Computed values

| Crystal | System | Functional | Remark | Stable charge across the gap of amorphous InGaZn4O7 [e] |
|---|---|---|---|---|
| Hf on Zn's site near the interface of amorphous HfO2 on amorphous InGaZn4O7 | 2.1 Å into the amorphous InGaZn4O7 from interface 1, at a site bonded to 4 O | HISS | one site in one model; shallow levels aren't counted | 2 |